We ran LAK + Boltzmann transport with a constant relaxation time on In2Bi (space group P63/mmc) (r2SCAN structure) (remark: the same calculation in r2SCAN missed its lab check on Hall coefficients for a constant mean free path; without dispersion, so weakly bound layers or chains may lie too far apart; a component's sign depends on the scattering that is assumed) and found that its low-field ordinary Hall constant at 295 K for a field applied along the a direction (positive if hole-like) is -3.29 ×10⁻¹⁰ m³/C, its RH (ordinary, B → 0, B ∥ c, T = 295 K, negative if electron-like) is 1.11 ×10⁻¹⁰ m³/C and its direction-averaged ordinary low-field Hall coefficient RH at 295 K (negative for electrons) is -1.83 ×10⁻¹⁰ m³/C.
When hydrogen loss from adsorbed CH₃CH₂C (CH₃CH₂C* → CH₃CHC* + H*) on the Mo/Si-terminated (110) slab of tetragonal MoSi₂ is calculated with rev-vdW-DF2 (remark: this method missed its lab check), the energy barrier for the surface reaction from the adsorbed initial state is 0.55 eV.
When the elementary step CHCHCHCHCH* + * → CHCHCHCHC* + H* on Ru(101̄1) is calculated with harmonic transition-state theory on rev-vdW-DF2 (remark: this method missed its lab check on barriers), the log10 of the forward rate coefficient in s⁻¹ at 200 °C is 11.3, the log10 of the forward rate coefficient in s⁻¹ at 300 °C is 11.6, the log10 of the forward rate coefficient in s⁻¹ at 400 °C is 11.9 and the log10 of the reverse rate constant in s⁻¹ at 300 °C, per site at unit coverages is 5.0.
When interstitial Au in α-quartz SiO2 (space group P3221) (net spin 1 μB at charge +2 and 0 μB at charge +1) is calculated with DD-r²SCAN (remark: such values missed their lab check), the Franck–Condon shift dFC in charge state +2, from the geometry of charge state +1 is 1.16 eV, the SHR in charge state +2, from the geometry of charge state +1 is 32, the 1D effective phonon energy ħΩ, charge +2, +2/+1 CCD is 28 meV, the Franck–Condon shift dFC in charge state +1, from the geometry of charge state +2 is 1.26 eV, the SHR in charge state +1, from the geometry of charge state +2 is 38 and the 1D effective phonon energy ħΩ, charge +1, +2/+1 CCD is 26 meV.
We ran ωB97M-V//PBE0-D3(BJ) on the gas-phase reaction SiF3(NMe2) → SiF3 + NMe2 (remark: not checked against measurements) and found that its bond dissociation enthalpy (BDE) at 298 K is 446.7 kJ mol⁻¹, its Gibbs free energy change of the reaction at 298 K and 1 bar is 392 kJ mol⁻¹, its Gibbs free energy change of the reaction at 500 K and 1 bar is 355 kJ mol⁻¹ and its Gibbs free energy change of the reaction at 700 K and 1 bar is 318 kJ mol⁻¹.
We ran harmonic transition-state theory on rev-vdW-DF2 on *CH₃CCH₃ → *CH₃CCH₂ + *H on the Ni/Si-terminated NiSi(111) facet (remark: this method missed its lab check on barriers) and found that its log10 of the forward rate coefficient in s⁻¹ at 200 °C is 5.1, its log10 of the forward rate coefficient in s⁻¹ at 300 °C is 6.6, its log10 of the forward rate coefficient in s⁻¹ at 400 °C is 7.7 and its log10 of the reverse rate constant in s⁻¹ at 300 °C, per site at unit coverages is -2.2.
We ran LC-ωPBE-D3(BJ)/SMD//B3LYP-D4 on the aqueous cleavage of the Si-Cl bond of SiCl(OH)2-Cl by water (helped by HF) (3 further explicit waters, etchant at 1 mol/L, associative path) (remark: this method missed its lab check; the change with temperature is unreliable) and found that its per-bond log10 TST rate (rate in s⁻¹) for 1 M etchant at T = 80 °C is 3.7.
We ran one-shot HSE06 on r²SCAN+rVV10 orbitals and geometries on an M-phase (P21/c) HfO₂ (100) film with 6 layers of metal ions and vacuum on both sides (with 1 H2O taken up on each face per 27 Å² cell) (remark: not checked against measurements; sensitive to the arrangement of H) and found that its ionization potential change ΔI compared with the bare slab (bulk valence band top to vacuum level, both faces averaged) is -1.00 eV.